At the PBEsol+DMFT at 600 K with no U on the anions, paramagnetic level, CaCo$_{2}$SbO$_{6}$ (#146) (double counting: following, kelvin: 600) shows a largest long-lived local moment along one axis in paramagnetic DMFT of 4.8 μB and a largest DMFT instantaneous on-site magnetic moment (z component) of 4.83 μB.
According to r²SCAN, Sr$_{2}$LaTaO$_{6}$ (#14) has a G of 59 GPa and a Young's modulus (Y) of 155 GPa.